| crystal | space group | system | theory | remark | result |
|---|---|---|---|---|---|
| the gas-phase abstraction Ir(MeCp)(chd) + F → Ir(cyclo[C(CH2)CHCHCHCH])(chd) + HF | - | chd: 1,3-cyclohexadiene | collision theory for hard spheres 5 Å across | not checked against measurements; no saddle was found, and the real rate may be far lower | upper limit to log₁₀ k at 100 °C (high-pressure limit, k in cm³ molecule⁻¹ s⁻¹) -9.3; upper limit to log₁₀ k at 200 °C (high-pressure limit, k in cm³ molecule⁻¹ s⁻¹) -9.2; upper limit to log₁₀ k at 300 °C (high-pressure limit, k in cm³ molecule⁻¹ s⁻¹) -9.2; upper limit to log₁₀ k at 400 °C (high-pressure limit, k in cm³ molecule⁻¹ s⁻¹) -9.2 |
| Si₂N₂O film on the Si(001) substrate | - | N atom (bonded to 3 Si at 1.76 to 1.78 Å; 2.4 Å from the defect's centre; 0.2 Å into the Si from the interface) at an O vacancy (charge 0; 0.5 Å into the amorphous Si2N2O from the interface) in a stack | DFT-HSE06 | one small model of the interface | ground-state intrinsic atomic orbital charge q_IAO of N -1.05 e |
| low-cristobalite SiO₂(101) carrying 4.9 single (Q³) SiOH groups per 100 Å² | - | reaction Ge-O-H* + SiH3(NiPr2) → Ge-O-SiH3* + HNiPr2 (next cycle's ligand exchange; following O-H* + GeCl4 → O-GeCl3* + HCl and then O-GeCl3* + H2O → O-GeCl2(OH)* + HCl and then O-GeCl2(OH)* + H2O → O-GeCl(OH)2* + HCl and then O-GeCl(OH)2* + H2O → O-Ge(OH)3* + HCl; the grafted Ge is bonded to one O of the surface), 1.63 nm² cell | HSE06-D3(BJ)//r2SCAN+rVV10 | - | calculated thin-slab band gap including surface states before the reaction 7.57 eV; vacuum-aligned highest occupied eigenvalue of the initial slab -9.00 eV; slab LUMO energy relative to vacuum before the reaction step -1.44 eV; calculated band gap of the thin slab after the reaction step (surface states included, any gas-phase product removed) 7.19 eV; top of the slab's occupied states referenced to vacuum after the step once any gaseous product has left -8.83 eV; lowest unoccupied eigenvalue of the final-state slab (E_vac = 0, any gas-phase product removed) -1.65 eV |
| Zr in place of one Si atom in the top plane of the Si-terminated tetragonal WSi2(112) surface | - | - | rev-vdW-DF2 | this method missed its lab check on pure metals | E_sub (Zr replacing Si, solid Zr and Si as references) -0.32 eV; energy change on moving the impurity to this site from an equivalent site 4.4 Å below the surface -1.63 eV |
| β-Si3N4(0001) with 6.0 F and 6.0 NH per nm² | - | C atom (bonded to 2 H, C and Al; one of 3 alike) of intact adsorbed AlEt3, coverage 0.67 per nm² | r2SCAN on r2SCAN+rVV10 geometries | at best metastable, as a reacted form is lower | C Bader charge (ground state) -0.65 e; net Bader charge of the core-ionized carbon atom, core-hole charge included -1.31 e; core-hole-induced increase in the adsorbate's Bader electron count (overestimates CT) 0.05; max–min spread in initial-state C 1s chemical shifts among like atoms 0.12 eV |
| hexagonal wurtzite Al₀.₈₆B₀.₁₄N(0001) slab between the N-terminated (111) surfaces of two NbN electrodes shorted together | - | 8 cation planes thick, ordered alloy with zigzag chains of the rarer cation, rock-salt NbN strained to fit the film, single domain | RPBE on r2SCAN+rVV10 geometries | the same calculation in r2SCAN+rVV10 missed its lab check; an electrode reconstructed; an interface reacted; includes any change in the interface's bonding | n-type Schottky barrier for P away from the electrode relative to P toward it 0.94 eV |
| (OH + H)/Ge(100)-(2×1) (one pair per dimer, all OH on one side of the row) | - | surface Ge atom (bonded to H and 2 Ge, and to O of the adsorbate; 1.6 Å below the adsorbate-free surface's top heavy atom) beside reacted O3 (split into O (on Ge) and O2 (on Ge)), coverage 0.78 per nm² | r2SCAN on r2SCAN+rVV10 geometries | other products may be lower | Ge Bader charge (ground state) 0.89 e; net Bader charge of the core-ionized germanium atom, core-hole charge included 0.74 e |
| c-In₂O₃ | - | Zn_{In}-v_{In}, on the In site with 6 O neighbours at a mean 2.18 Å and the In site with 6 O neighbours at a mean 2.19 Å, net spin 4 μB at charge +2 and 3 μB at charge +1 | DD-r2SCAN | the same atoms are lower as another defect; the spin is unsure; such values missed their lab check | PL band width W(0 K) for electron capture by the +2 state 0.48 eV |
| acid hydrolysis of the Si–F bond in Si(OH)₃-F by aqueous H₃O⁺ | - | 4 further explicit waters, etchant at 1 mol/L, associative path | ωB97M-V/C-PCM//B3LYP-D4 | this method missed its lab check; probably too high, as the hydronium must stay beside the bond | Gibbs energy of activation at 25 °C taken as the largest increase from the reactants or any preceding minimum 104.0 kJ/mol; decadic logarithm of the Eyring–Polanyi rate per bond in s⁻¹ at 25 °C with etchant at 1 mol dm⁻³ -5.4 |
| theta-Al2O3 | C2/m | N on O's site next to a vacancy of Al, charge -1, spin 1/2, on the Al site with 4 O at a mean 1.77 Å and the O site with 3 Al at a mean 1.79 Å, about C1 symmetry, nucleus: O with 4 Al at 1.78 to 2.03 Å, 2.89 Å from the atom with the most spin | r2SCAN on HSE06 geometries | this charge is never the stable one; in a test radical the isotropic part was over 25% off the all-electron value | a_iso(¹⁷O) -5.09 MHz; ¹⁷O anisotropic HFCC A_aniso (A∥ = A_iso + 2A_aniso) -1.90 MHz |
| β-Ga₂O₃ | C2/m | Pd_{Ga} defect, charge -1, spin 1, on the Ga site with 6 O at a mean 2.00 Å, about Cs symmetry, nucleus: Ga with 6 O at 1.89 to 2.09 Å, 3.06 Å from the atom with the most spin, mean of 2 alike | PBEsol on HSE06 geometries | the isotropic part lacks core polarization | ⁶⁹Ga isotropic hyperfine coupling -8.08 MHz; axial hyperfine coupling constant b of ⁶⁹Ga (with A∥ = a + 2b) -0.43 MHz |
| reaction [Ce(C₆H₆O₇)(H₂O)₆]⁺(aq) ⇌ [Ce(C₆H₅O₇)(H₂O)₆](aq) + H⁺(aq) | - | ligand, in any protonation state: citrate | r2SCAN-D4/SMD//B3LYP-D4 with no outer waters and a literature proton hydration energy | the same calculation in ωB97M-V/SMD missed its lab check; the method's mean absolute error on like measurements is 4.0 log units; Ce's f orbital was held fixed, which can move it by several kJ/mol | acidity constant pK_a at 25 °C 3.8 |
| reaction Al(N(CH3)2)2(MeCp)* → Al(N(CH3)2)(MeCp)* + N(CH3)2* on Al-terminated D023-ZrAl3(110) | - | - | rev-vdW-DF2 | this method missed its lab check | E_TS − E_IS, with the adsorbed reactant as initial state 0.51 eV; E_TS − E(gas-phase reactant) -2.59 eV |
| near-interfacial B_i defect in a SiO₂/Si₃N₄ stack | - | 1.1 Å into the amorphous Si3N4 from interface 2, bonded to 1 N + 2 O at charge +3, bonded to 1 N + 1 O + 1 Si at charge -1 | TASK | one site in one model; a metastable level in HSE06; the glass itself may hold the carrier; includes a wider rearrangement of the stack; not converged with the cell's size; the same calculation in HSE06 missed its lab check | (0/-1) charge transition level above the a-Si₃N₄ VBM 0.36 eV |
| Ga diffusion along the Σ11 (113)[11̄0] symmetric tilt grain boundary in fcc Rh | - | - | DFT-r2SCAN | this method missed its lab check | relative energy of substitutional Ga, referenced to the most stable Ga state there 0.00 eV; energy of the Ga_Rh–v_Rh pair above the most favourable Ga configuration there 1.40 eV; energy of interstitial or interstitialcy Ga above the most favourable Ga configuration there 2.66 eV |
| SiH3SiH2 adsorbed on Ru/Si-terminated CsCl-type RuSi(110) precovered with 12.3 O per nm² | - | 0.97 nm² cell | rev-vdW-DF2 | this method missed its lab check on clean surfaces; the surface itself rearranges; the layer rearranges into a lower form than its reference; the search may have missed a lower arrangement of the layer; may include a further rebuilding of the surface | formation energy (reference species: SiH₄(g), H₂(g)) -0.24 eV |